First-principles data

| compound | functional | remark | bond strength (BDE, 0 K) [eV] |
|---|---|---|---|
| gas-phase dissociation TeCl(OMe) → Te(OMe) + Cl | CCSD(T)//ωB97X-D3(BJ) | not checked against measurements | 2.72 |
| the gas-phase dissociation AlHCl → AlCl + H | B2GP-PLYP-D3(BJ)//ωB97X-D3(BJ) | not checked against measurements | 1.47 |
| gas-phase dissociation BMe(OiPr) → B(OiPr) + CH3 | r2SCAN-D4//ωB97X-D3(BJ) | not checked against measurements | 2.55 |
| bond scission in a free W(NO) molecule yielding W and NO | CCSD(T)//ωB97X-D3(BJ) | not checked against measurements; some of this molecule's thresholds have a large triples correction; a ground state's spin is unsure | 2.91 |
| the gas-phase dissociation MoF5Cl → MoF4Cl + F | CCSD(T)//ωB97X-D3(BJ) | not checked against measurements; some of this molecule's thresholds have a large triples correction | 3.39 |
| splitting of a free TeO2Br2 molecule into neutral TeOBr2 and O fragments | CCSD(T)//ωB97X-D3(BJ) | not checked against measurements | 2.18 |
| gas-phase dissociation Co(CO)(NO)(SMe2) → Co(CO)(NO) + Me2S | ωB97M-V//ωB97X-D3(BJ) | not checked against measurements; spin-contaminated | 1.17 |
| the gas-phase dissociation RuOCl → RuCl + O | ωB97M-V//ωB97X-D3(BJ) | not checked against measurements; unsure, as CCSD(T) disagrees; a ground state's spin is unsure | 4.37 |